crystal	space group	method	first-neighbor distance r(C–C) [Å]	first-neighbor distance r(Ac–O) [Å]
monoclinic AcCO	C2/m	r²SCAN	1.25	2.49